First-principles data

Q: What does r2SCAN+U give for HgCoF₈ (C2/m)?
A: The ΔH_f is -1.31 eV per atom.

Task: estimate the r2SCAN+U result for BaNd2Fe2O7 (P42/mnm).
Answer: ΔH_f -2.86 eV per atom

Task: estimate the r2SCAN+rVV10 result for HfZrAsTe₂ (R3m).
Answer: ΔH_f -1.13 eV per atom

Task: estimate the r2SCAN result for CeFe3Pd12 (R-3m).
Answer: ΔH_f -0.30 eV per atom